A neutral vacant Si site (site 1 of 3) in Ni2PtSi3 (space group R3m) (supercell of 24 atoms) was studied in r²SCAN, where its near-Fermi-level density of states (DOS, window half-width ≈ 0.4 eV) equals 0.390 states/eV per atom.
Hf replacing Ta in Rh6TaV (space group P4/mmm) (on 1 of 4 sublattice sites) was studied in TM, where its near-Fermi-level density of states (DOS, window half-width ≈ 0.4 eV) equals 0.646 states/eV per atom.